Relaxed structures from a DFT study of Mg on Ga's site next to O on P's site in GaP (F-43m)

They can include metastable forms and reference structures, such as a clean host or a free molecule. Learned potentials proposed many of the starting structures, and made any amorphous part.

A periodic cell (Ga127MgOP127), relaxed in HSE06:
256
Lattice="-10.93 10.93 10.93 10.93 -10.93 10.93 10.93 10.93 -10.93" pbc="T T T"
Ga 11.071 8.273 -8.273
P 12.327 6.858 -6.858
P 9.621 9.586 -6.9
P 6.818 12.298 -6.817
Ga 5.474 5.472 -5.472
Ga 10.927 5.486 -5.485
Ga 8.238 8.203 -5.51
Ga 5.459 10.934 -5.461
P 6.836 4.104 -4.104
P 12.296 4.115 -4.114
P 4.104 6.834 -4.105
P 9.571 6.842 -4.109
P 6.857 9.564 -4.126
P 4.094 12.3 -4.091
Ga 5.464 2.739 -2.739
Ga 10.929 2.741 -2.741
Ga 16.407 2.723 -2.723
Ga 8.201 5.471 -2.74
Ga 13.663 5.461 -2.726
Ga 5.481 8.199 -2.75
Ga 10.933 8.2 -2.729
Ga 2.731 10.929 -2.73
Ga 8.198 10.932 -2.737
Ga 5.459 13.67 -2.729
Ga 2.727 16.44 -2.693
P 6.826 1.367 -1.367
P 12.296 1.373 -1.373
P 17.774 1.361 -1.361
P 4.113 4.112 -1.368
P 9.561 4.102 -1.369
P 15.033 4.095 -1.365
P 1.367 6.829 -1.368
P 6.839 6.837 -1.37
P 12.296 6.831 -1.364
P 4.107 9.562 -1.376
P 9.564 9.567 -1.366
P 6.829 12.299 -1.369
P 4.088 15.039 -1.359
P 1.382 1.34 -1.34
P 1.344 17.83 -1.309
Ga 5.462 0.001 -0.001
Ga 10.932 0.004 -0.004
Ga 16.403 0 0
Ga 2.721 2.736 -0.045
Ga 8.193 2.732 -0.002
Ga 13.665 2.732 0.001
Ga 0.001 5.457 0.001
Ga 5.47 5.472 -0.004
Ga 10.927 5.464 0.002
Ga 2.735 8.196 -0.006
Ga 8.2 8.199 0.001
Ga 5.466 10.928 -0.003
Ga 2.73 13.659 0.002
Mg 0.26 -0.261 0.259
P 4.03 1.309 1.344
P -1.309 17.83 1.344
P 6.83 -1.366 1.366
P 12.298 -1.364 1.364
P 17.773 -1.363 1.363
P -1.34 1.34 1.381
P 9.564 1.366 1.363
P 15.031 1.368 1.367
P 1.363 4.087 1.363
P 6.804 4.074 1.366
P 12.296 4.099 1.366
P -1.367 6.829 1.367
P 4.098 6.831 1.364
P 9.554 6.823 1.368
P 1.364 9.562 1.364
P 6.831 9.564 1.366
P 4.099 12.294 1.366
P 1.366 15.03 1.366
O 1.481 -1.482 1.481
Ga 5.487 -2.742 2.742
Ga 10.934 -2.732 2.732
Ga 16.4 -2.72 2.72
Ga 2.656 -0.141 2.656
Ga 8.201 -0.002 2.73
Ga 13.664 0.006 2.735
Ga 19.125 0.045 2.721
Ga -0.045 2.736 2.721
Ga 5.42 2.692 2.727
Ga 10.931 2.731 2.731
Ga 16.397 2.737 2.734
Ga 8.18 5.449 2.731
Ga 2.72 5.46 2.72
Ga 13.661 5.468 2.734
Ga -0.006 8.196 2.735
Ga 5.462 8.196 2.731
Ga 10.924 8.195 2.734
Ga -2.73 10.929 2.731
Ga 2.732 10.926 2.732
Ga 8.198 10.929 2.735
Ga 0.002 13.659 2.73
Ga 5.469 13.656 2.733
Ga -2.693 16.44 2.727
Ga 2.742 16.373 2.742
P 1.344 1.309 4.03
P 6.84 -4.106 4.106
P 12.295 -4.1 4.101
P 17.771 -4.086 4.086
P 4.072 -1.397 4.072
P 9.566 -1.366 4.099
P 15.029 -1.364 4.098
P 6.821 1.359 4.088
P 12.298 1.376 4.107
P -1.368 4.112 4.113
P 4.086 4.089 4.086
P 9.56 4.091 4.093
P 15.026 4.105 4.104
P -4.105 6.834 4.104
P 1.364 6.831 4.098
P 6.825 6.826 4.096
P 12.294 6.832 4.099
P -1.376 9.562 4.107
P 4.101 9.565 4.101
P 9.562 9.563 4.101
P -4.091 12.3 4.094
P 1.366 12.294 4.099
P 6.835 12.295 4.103
P -1.359 15.039 4.088
P 4.106 15.02 4.106
Ga 5.444 0.003 5.444
Ga 2.727 2.692 5.42
Ga 5.473 -5.473 5.473
Ga 10.934 -5.472 5.472
Ga 2.742 -2.742 5.487
Ga 8.204 -2.733 5.469
Ga 13.664 -2.731 5.462
Ga -0.001 0.001 5.462
Ga 10.932 0.003 5.466
Ga -2.739 2.739 5.464
Ga 8.19 2.729 5.459
Ga 13.661 2.75 5.481
Ga -5.472 5.472 5.474
Ga -0.004 5.471 5.47
Ga 5.458 5.456 5.458
Ga 10.926 5.46 5.458
Ga -2.75 8.199 5.481
Ga 2.731 8.196 5.462
Ga 8.192 8.196 5.466
Ga -5.461 10.934 5.459
Ga -0.003 10.928 5.466
Ga 5.472 10.926 5.472
Ga -2.729 13.67 5.459
Ga 2.733 13.656 5.469
P 6.837 -6.837 6.837
P 12.294 -6.841 6.841
P 4.106 -4.106 6.84
P 9.565 -4.103 6.835
P 1.366 -1.366 6.83
P 6.815 -1.366 6.816
P 12.296 -1.366 6.831
P -1.367 1.367 6.826
P 4.088 1.359 6.821
P 9.561 1.369 6.828
P -4.104 4.104 6.836
P 1.366 4.074 6.804
P 6.826 4.094 6.826
P -1.37 6.837 6.839
P 4.096 6.826 6.825
P 9.562 6.817 6.818
P 1.366 9.564 6.831
P 6.841 9.566 6.841
P -6.817 12.298 6.818
P -1.369 12.299 6.829
P 4.103 12.295 6.835
P 12.296 4.126 6.856
P -4.126 9.564 6.857
Ga 10.951 -8.232 8.232
Ga 8.207 -5.476 8.207
Ga 13.664 -5.466 8.192
Ga 5.469 -2.733 8.204
Ga 10.931 -2.735 8.198
Ga 2.73 -0.002 8.201
Ga 8.189 0.001 8.189
Ga -0.002 2.732 8.193
Ga 5.459 2.729 8.19
Ga 10.929 2.737 8.198
Ga 2.731 5.449 8.18
Ga -2.74 5.471 8.201
Ga 8.191 5.466 8.191
Ga -5.51 8.203 8.237
Ga 0.001 8.199 8.2
Ga 5.466 8.196 8.192
Ga 10.885 8.209 8.194
Ga -2.737 10.932 8.198
Ga 2.735 10.929 8.198
Ga 8.232 10.909 8.232
P 9.569 -6.844 9.569
P 6.835 -4.103 9.565
P 4.099 -1.366 9.566
P 9.557 -1.366 9.557
P 1.363 1.366 9.563
P 6.828 1.369 9.561
P 12.293 1.366 9.564
P -1.369 4.102 9.561
P 4.093 4.091 9.56
P 9.562 4.104 9.562
P -4.109 6.842 9.571
P 1.368 6.823 9.554
P 6.818 6.817 9.562
P 9.589 9.548 9.589
P -6.9 9.586 9.621
P -1.366 9.567 9.564
P 4.101 9.563 9.562
Ga 5.472 -5.472 10.934
Ga 2.732 -2.732 10.934
Ga 8.198 -2.735 10.931
Ga -0.004 0.004 10.932
Ga 5.466 0.003 10.932
Ga 10.926 -0.002 10.926
Ga -2.741 2.741 10.929
Ga 2.731 2.731 10.931
Ga 8.198 2.737 10.929
Ga -5.485 5.486 10.927
Ga 0.002 5.464 10.927
Ga 5.458 5.46 10.926
Ga 10.929 5.468 10.929
Ga -2.729 8.2 10.933
Ga 2.734 8.195 10.924
Ga 8.194 8.209 10.885
Ga 8.232 -8.232 10.951
Ga -8.273 8.272 11.071
P 6.841 -6.841 12.294
P 4.101 -4.101 12.295
P 1.364 -1.364 12.298
P 6.831 -1.366 12.296
P -1.373 1.373 12.296
P 4.107 1.376 12.298
P 9.564 1.366 12.293
P -4.114 4.115 12.296
P 1.366 4.099 12.296
P 6.856 4.126 12.296
P -1.364 6.831 12.296
P 4.099 6.832 12.294
P -6.858 6.858 12.328
Ga 8.192 -5.467 13.664
Ga 5.462 -2.731 13.664
Ga 2.735 0.006 13.664
Ga 0.001 2.732 13.665
Ga 5.481 2.75 13.661
Ga -2.726 5.461 13.663
Ga 2.734 5.468 13.661
P 4.098 -1.364 15.029
P 1.367 1.368 15.031
P -1.365 4.095 15.033
P 4.104 4.105 15.026
Ga 2.72 -2.72 16.4
Ga 0.001 0 16.403
Ga -2.723 2.723 16.407
Ga 2.734 2.738 16.397
P 4.086 -4.086 17.771
P 1.363 -1.363 17.773
P -1.361 1.361 17.774
Ga 2.721 0.045 19.124

A periodic cell (Ga127MgOP127, charge -1, net moment 1 μB), relaxed in HSE06:
256
Lattice="-10.93 10.93 10.93 10.93 -10.93 10.93 10.93 10.93 -10.93" pbc="T T T"
Ga 10.936 8.195 -8.196
Ga 8.21 10.928 -8.189
P 6.837 6.824 -6.825
P 12.296 6.828 -6.828
P 9.572 9.561 -6.824
P 6.838 12.294 -6.828
Ga 10.925 5.457 -5.457
Ga 8.2 8.196 -5.461
Ga 5.475 10.928 -5.455
P 6.819 4.1 -4.1
P 12.263 4.079 -4.079
P 4.095 6.831 -4.095
P 9.559 6.83 -4.096
P 15.025 6.819 -4.096
P 6.837 9.564 -4.09
Ga 5.466 2.725 -2.725
Ga 10.874 2.707 -2.707
Ga 16.421 2.742 -2.742
Ga 13.647 5.444 -2.74
Ga 2.731 5.464 -2.729
Ga 8.174 5.477 -2.732
Ga 5.454 8.207 -2.729
Ga 10.93 8.191 -2.73
Ga 8.201 10.929 -2.726
Ga 5.465 13.664 -2.734
P 1.37 1.366 -1.366
P 6.836 1.368 -1.368
P 17.768 1.362 -1.362
P 4.095 4.1 -1.363
P 9.518 4.113 -1.371
P 15.007 4.053 -1.384
P 1.365 6.836 -1.365
P 6.81 6.845 -1.361
P 12.292 6.818 -1.368
P 4.09 9.573 -1.363
P 9.563 9.559 -1.362
P 6.831 12.298 -1.364
P 4.103 15.031 -1.364
P 1.369 17.757 -1.367
O 12.846 1.161 -1.161
Mg 11.265 0.289 -0.289
Ga 13.684 2.538 -0.113
Ga 0.005 0 0
Ga 5.473 0.005 -0.005
Ga 16.425 -0.023 0.023
Ga 2.734 2.737 0.009
Ga 8.19 2.738 0.03
Ga 10.927 5.428 -0.016
Ga 16.373 5.432 -0.007
Ga 0.003 5.469 0.005
Ga 5.45 5.476 0.008
Ga 2.726 8.206 0.005
Ga 8.197 8.189 0.005
Ga 13.658 8.187 -0.008
Ga 5.465 10.931 0.004
Ga 10.926 10.929 0.002
Ga 2.735 13.662 0
Ga 0.005 16.389 0
P 12.316 -1.348 1.348
P 9.6 1.384 1.308
P 12.305 3.987 1.27
P 1.37 -1.367 1.367
P 6.846 -1.356 1.356
P 17.788 -1.383 1.383
P 15.053 1.326 1.384
P -1.36 1.366 1.367
P 4.1 1.367 1.369
P 1.37 4.112 1.381
P 6.809 4.115 1.37
P 17.761 4.091 1.363
P -1.364 6.834 1.373
P 4.087 6.846 1.377
P 9.569 6.812 1.359
P 15.02 6.812 1.354
P 1.362 9.569 1.374
P 6.829 9.562 1.373
P 12.292 9.556 1.361
P -1.367 12.292 1.371
P 4.1 12.297 1.372
P 9.558 12.296 1.371
P 1.37 15.025 1.371
P -1.358 17.754 1.368
Ga 5.481 -2.72 2.72
Ga 10.963 -2.698 2.698
Ga 16.401 -2.742 2.742
Ga 13.668 -0.053 2.735
Ga 2.737 0 2.734
Ga 8.244 0.036 2.677
Ga 0.004 2.734 2.735
Ga 5.463 2.738 2.738
Ga 10.897 2.719 2.708
Ga 16.397 2.721 2.73
Ga 13.648 5.394 2.666
Ga 8.192 5.462 2.734
Ga -0.003 8.205 2.748
Ga 5.457 8.205 2.747
Ga 10.927 8.182 2.725
Ga -2.733 10.925 2.741
Ga 2.728 10.938 2.743
Ga 8.19 10.93 2.742
Ga 0 13.66 2.739
Ga 5.465 13.667 2.739
Ga -2.73 16.391 2.733
Ga 2.737 16.396 2.736
Ga 2.727 5.49 2.76
P 6.835 -4.094 4.094
P 12.293 -4.092 4.092
P 4.104 -1.369 4.097
P 9.57 -1.356 4.075
P 15.05 -1.375 4.121
P 1.369 1.367 4.103
P 6.844 1.363 4.081
P 12.298 1.361 4.077
P -1.364 4.099 4.097
P 4.094 4.105 4.107
P 9.568 4.105 4.099
P 15.024 4.086 4.085
P 6.828 6.835 4.103
P 12.3 6.791 4.06
P 1.37 6.869 4.139
P -1.361 9.57 4.118
P 4.09 9.576 4.118
P 9.566 9.557 4.096
P 1.363 12.298 4.112
P 6.819 12.296 4.117
P -1.371 15.026 4.1
P 4.095 15.026 4.111
Ga 8.209 -2.718 5.446
Ga 10.932 0.004 5.446
Ga 13.657 8.17 5.44
Ga 5.471 -5.461 5.461
Ga 10.936 -5.458 5.458
Ga 16.389 -5.467 5.467
Ga 2.737 -2.736 5.464
Ga 13.662 -2.736 5.464
Ga 0.005 -0.001 5.471
Ga 5.476 0.004 5.454
Ga -2.73 2.734 5.467
Ga 2.731 2.737 5.473
Ga 8.196 2.733 5.454
Ga 13.653 2.719 5.45
Ga -0.002 5.469 5.466
Ga 5.457 5.476 5.472
Ga 10.928 5.463 5.461
Ga 16.387 5.458 5.454
Ga -2.738 8.195 5.468
Ga 8.195 8.2 5.468
Ga 2.718 8.264 5.536
Ga -0.003 10.946 5.502
Ga 5.443 10.937 5.498
Ga 10.933 10.924 5.461
Ga -2.756 13.662 5.453
Ga 2.717 13.67 5.486
P 6.848 -6.824 6.823
P 12.296 -6.829 6.829
P 9.567 -4.091 6.824
P 1.37 -1.371 6.835
P 6.832 -1.37 6.826
P 12.295 -1.362 6.826
P -1.365 1.366 6.834
P 4.103 1.364 6.828
P 9.562 1.365 6.825
P 15.028 1.369 6.829
P -4.1 4.101 6.829
P 1.366 4.104 6.836
P 6.83 4.101 6.829
P 12.296 4.093 6.826
P -1.362 6.831 6.825
P 4.094 6.845 6.844
P 9.566 6.833 6.831
P 15.024 6.822 6.825
P 12.3 9.549 6.818
P -4.121 9.56 6.815
P 6.831 9.567 6.839
P -1.412 12.301 6.817
P 1.375 9.66 6.943
P 4.077 12.314 6.877
Ga 10.934 -8.197 8.197
Ga 8.207 -5.458 8.194
Ga 5.465 -2.739 8.193
Ga 10.932 -2.728 8.193
Ga 2.735 0 8.198
Ga 8.197 -0.002 8.192
Ga 13.658 0.005 8.193
Ga -0.003 2.738 8.2
Ga 5.465 2.734 8.196
Ga 10.927 2.73 8.192
Ga -2.734 5.476 8.196
Ga 2.723 5.48 8.211
Ga 8.2 5.463 8.196
Ga 13.661 5.457 8.193
Ga -5.467 8.191 8.192
Ga -0.033 8.221 8.21
Ga 5.467 8.2 8.209
Ga 10.934 8.195 8.196
Ga -2.74 10.9 8.192
Ga 8.203 10.932 8.199
Ga 2.754 11.043 8.392
P -1.33 9.622 9.546
P 9.569 -6.828 9.565
P 6.819 -4.117 9.564
P 4.1 -1.372 9.562
P 9.558 -1.371 9.564
P 1.363 1.365 9.562
P 6.831 1.364 9.562
P 12.293 1.368 9.564
P -1.368 4.105 9.565
P 4.098 4.101 9.561
P 9.565 4.095 9.564
P -4.086 6.848 9.567
P 6.838 6.828 9.566
P 1.368 6.853 9.569
P 4.123 9.546 9.603
P -6.83 9.561 9.563
P 9.57 9.562 9.564
Ga 8.203 -8.2 10.928
Ga 8.19 -2.743 10.93
Ga 5.465 -0.004 10.929
Ga 10.926 -0.002 10.931
Ga -2.733 2.738 10.932
Ga 2.728 2.736 10.925
Ga 8.201 2.726 10.931
Ga -5.454 5.476 10.925
Ga 0.002 5.483 10.926
Ga 5.475 5.455 10.932
Ga -8.193 8.195 10.93
Ga 8.21 8.189 10.931
Ga -2.686 8.253 10.894
Ga 2.738 8.194 10.983
P 6.829 -1.373 12.298
P 4.09 1.363 12.287
P -4.098 4.104 12.3
P 1.365 4.104 12.292
P 6.837 4.09 12.296
P -6.826 6.833 12.298
P 4.12 6.809 12.304
P -1.36 6.855 12.286
Ga -2.721 5.484 13.648
Ga 8.195 -5.468 13.66
Ga 5.457 -2.748 13.654
Ga 2.726 -0.005 13.654
Ga 0.002 2.737 13.658
Ga 5.454 2.729 13.653
Ga 2.732 5.466 13.666
P 6.828 -4.103 15.024
P 4.087 -1.377 15.014
P 1.365 1.365 15.024
P 6.81 1.361 15.015
P -1.363 4.106 15.021
P 4.095 4.095 15.028
Ga 5.45 -0.009 16.383
Ga -2.723 2.736 16.388
Ga 2.731 2.729 16.395
P -1.361 1.365 17.758
P 4.095 1.363 17.759
Ga 2.734 -0.009 19.122

A periodic cell (Ga127MgOP127, charge -2), relaxed in HSE06:
256
Lattice="-10.93 10.93 10.93 10.93 -10.93 10.93 10.93 10.93 -10.93" pbc="T T T"
Ga 10.93 8.192 -8.19
P 6.835 6.829 -6.828
P 12.296 6.825 -6.816
P 9.555 9.569 -6.838
Ga 8.199 8.199 -5.465
Ga 10.923 10.933 -5.472
Ga 8.165 13.655 -5.495
Ga 10.939 5.449 -5.434
P 6.845 4.097 -4.088
P 12.318 4.091 -4.062
P 9.562 6.838 -4.094
P 6.828 9.57 -4.103
P 9.547 12.3 -4.114
P 6.821 15.021 -4.105
Ga 5.487 2.723 -2.717
Ga 2.735 5.465 -2.735
Ga 8.176 5.494 -2.721
Ga 13.672 5.496 -2.743
Ga 5.452 8.211 -2.736
Ga 10.93 8.205 -2.731
Ga 8.192 10.936 -2.736
Ga 5.454 13.659 -2.739
Ga 2.734 16.395 -2.735
Ga 11.019 2.825 -2.533
P 6.86 1.369 -1.362
P 4.102 4.099 -1.37
P 14.992 4.091 -1.388
P 12.29 6.843 -1.361
P 6.811 6.858 -1.361
P 4.088 9.571 -1.364
P 9.56 9.574 -1.367
P 1.368 12.292 -1.364
P 6.824 12.3 -1.366
P 4.1 15.032 -1.364
P 1.368 17.761 -1.363
P 9.508 4.168 -1.328
O 11.952 2.184 -1.023
Ga 13.462 2.825 -0.09
Ga 2.737 2.725 -0.009
Ga 19.105 2.723 -0.016
Ga 16.363 5.449 -0.01
Ga 5.458 5.473 0.004
Ga 10.901 5.501 0.028
Ga 2.725 8.199 0.004
Ga 8.184 8.218 0.005
Ga 0.001 10.924 0.005
Ga 5.454 10.939 0.004
Ga 2.733 13.665 0.004
Ga 0.002 16.393 0.007
Ga 8.216 2.73 0.054
P 9.632 1.355 1.297
P 14.906 1.382 1.252
P 1.361 4.084 1.349
P 4.107 1.364 1.358
P 20.48 1.361 1.356
P 6.817 4.115 1.371
P 17.738 4.09 1.351
P 12.257 4.168 1.421
P 4.091 6.834 1.368
P 9.543 6.869 1.386
P 1.362 9.562 1.375
P 6.82 9.577 1.372
P -1.356 12.291 1.379
P 4.092 12.3 1.376
P 9.556 12.299 1.373
P 1.368 15.029 1.376
P -1.368 17.759 1.373
P 1.366 20.49 1.368
Ga 2.739 0.003 2.724
Ga 8.259 0.046 2.671
Ga 13.64 -0.034 2.687
Ga 19.104 -0.006 2.718
Ga -0.009 2.722 2.719
Ga 5.471 2.732 2.733
Ga 10.876 2.73 2.713
Ga 16.313 2.712 2.654
Ga 2.727 5.445 2.717
Ga 8.188 5.472 2.742
Ga -0.005 8.193 2.747
Ga 5.457 8.204 2.74
Ga 10.924 8.218 2.745
Ga 8.181 10.942 2.748
Ga 5.464 13.666 2.747
Ga 2.74 16.39 2.747
Ga 13.65 5.494 2.753
Ga -2.718 10.924 2.755
Ga 2.729 10.928 2.751
Ga 0.015 13.653 2.754
Ga -2.722 16.384 2.75
P 4.11 -1.361 4.086
P 9.578 -1.36 4.065
P 15.03 -1.36 4.089
P 1.364 1.365 4.091
P 6.85 1.361 4.079
P 12.291 1.368 4.069
P 17.715 1.371 4.055
P -1.38 4.083 4.081
P 4.097 4.091 4.094
P 9.558 4.115 4.112
P 15.017 4.097 4.084
P 1.362 6.794 4.075
P 6.824 6.836 4.106
P 12.291 6.858 4.118
P -1.355 9.57 4.125
P 4.094 9.555 4.106
P 9.557 9.577 4.109
P -4.055 12.301 4.144
P 1.37 12.289 4.124
P 6.807 12.289 4.122
P -1.352 15.02 4.121
P 4.09 15.017 4.123
Ga 8.216 -2.719 5.438
Ga 13.663 -2.733 5.446
Ga 5.48 0.009 5.449
Ga 10.936 0.002 5.437
Ga 13.646 2.723 5.443
Ga 2.721 8.165 5.449
Ga 2.739 -2.719 5.456
Ga 16.387 -0.002 5.452
Ga 2.73 2.732 5.463
Ga 8.196 2.732 5.458
Ga -0.011 5.447 5.45
Ga 5.461 5.456 5.468
Ga 10.926 5.473 5.471
Ga 16.388 5.456 5.454
Ga -2.729 8.189 5.47
Ga 8.19 8.204 5.472
Ga -5.453 10.928 5.472
Ga 0.041 10.903 5.529
Ga 5.411 10.939 5.519
Ga -2.654 13.642 5.547
Ga 2.757 13.618 5.52
Ga 8.183 13.666 5.466
Ga -5.454 16.386 5.471
P 12.293 -6.828 6.829
P 4.109 -4.077 6.821
P 9.556 -4.1 6.825
P 15.029 -4.098 6.826
P 1.365 -1.358 6.827
P 6.843 -1.361 6.82
P 12.293 -1.369 6.821
P 4.105 1.365 6.825
P 9.572 1.364 6.822
P 15.02 1.365 6.822
P 1.364 4.094 6.828
P 6.835 4.091 6.833
P 12.299 4.099 6.827
P -6.827 6.832 6.83
P -1.371 6.801 6.815
P 4.104 6.813 6.826
P 9.562 6.834 6.839
P 1.408 9.502 6.815
P -4.09 9.57 6.829
P 6.823 9.555 6.835
P -6.823 12.295 6.84
P 9.553 12.3 6.837
P 6.806 15.017 6.84
P 4.005 12.202 6.925
P -1.253 12.312 6.953
Ga 10.925 -8.195 8.197
Ga 8.182 -5.47 8.189
Ga 5.474 -2.719 8.191
Ga 10.927 -2.734 8.189
Ga 2.734 0.006 8.195
Ga 8.205 0.003 8.191
Ga 13.655 -0.002 8.189
Ga -0.009 2.735 8.191
Ga 5.466 2.732 8.2
Ga 10.938 2.725 8.192
Ga 8.213 5.445 8.203
Ga -2.738 5.46 8.19
Ga 2.725 5.473 8.204
Ga -5.447 8.196 8.197
Ga -0.018 8.203 8.168
Ga 5.48 8.165 8.209
Ga 10.925 8.199 8.205
Ga -8.19 10.928 8.204
Ga -2.688 10.895 8.22
Ga 8.178 10.928 8.2
Ga 5.409 13.618 8.172
Ga 2.463 10.944 8.466
P 4.114 9.501 9.522
P 9.553 -6.831 9.561
P 6.816 -4.105 9.563
P 12.293 -4.099 9.562
P 4.103 -1.358 9.564
P 9.562 -1.37 9.563
P 1.366 1.37 9.564
P 6.838 1.365 9.565
P -1.368 4.098 9.564
P 4.101 4.094 9.565
P 9.58 4.084 9.568
P -4.08 6.84 9.568
P 1.37 6.841 9.559
P 6.855 6.794 9.568
P -6.821 9.561 9.566
P -1.288 9.602 9.552
P 9.554 9.562 9.567
P 6.805 12.289 9.56
Mg 0.431 11.295 10.498
Ga 10.923 -5.467 10.927
Ga 2.73 -2.724 10.929
Ga 8.19 -2.738 10.93
Ga -0.004 0.008 10.933
Ga 5.471 0.003 10.936
Ga -2.736 2.738 10.931
Ga 2.739 2.735 10.939
Ga 8.211 2.722 10.938
Ga 5.479 5.447 10.94
Ga -5.453 5.475 10.926
Ga 0.011 5.48 10.918
Ga -8.189 8.196 10.932
Ga -2.664 8.248 10.882
Ga 2.762 8.203 10.948
Ga 8.182 8.194 10.935
Ga -5.438 10.932 10.924
Ga 5.4 10.903 10.888
Ga 10.924 10.924 10.929
P 1.377 9.602 12.217
P 4.093 -4.092 12.297
P 9.556 -4.101 12.298
P 1.366 -1.356 12.299
P 6.838 -1.361 12.304
P 4.114 1.371 12.312
P -4.1 4.102 12.302
P 1.366 4.098 12.298
P 6.848 4.083 12.309
P -6.825 6.83 12.303
P -1.354 6.846 12.283
P 4.114 6.801 12.3
P -4.066 9.57 12.281
P 6.804 9.57 12.284
Ga -2.717 5.483 13.647
Ga -5.439 8.211 13.644
Ga 0.048 8.248 13.594
Ga 8.179 -5.476 13.652
Ga 5.465 -2.731 13.661
Ga 2.735 0.006 13.668
Ga -0.002 2.738 13.665
Ga 5.495 2.725 13.694
Ga 2.74 5.46 13.667
Ga 5.46 8.189 13.659
P 6.827 -4.101 15.025
P 4.102 -1.36 15.031
P 1.366 1.37 15.035
P -1.373 4.102 15.029
P 4.105 4.091 15.039
P -4.093 6.835 15.023
P 1.362 6.84 15.009
Ga 2.735 -2.719 16.408
Ga -0.005 0.009 16.405
Ga 2.738 2.729 16.406
Ga -5.461 5.467 16.391
Ga 0.004 5.475 16.382
P 1.364 -1.359 17.771
P 1.363 1.362 20.491
